Computed values

At the PET-OMAD-S (machine-learned potential) level, PtPdIn in C2/m (+3.6% shear strain between [010] and [001]) shows a lowest optical phonon at the zone centre (negative if imaginary) of 70.22 cm⁻¹.
According to HSE, Y2Au2Ga in Cmmm has a lowest optical phonon at the zone centre (negative if imaginary) of 68.85 cm⁻¹.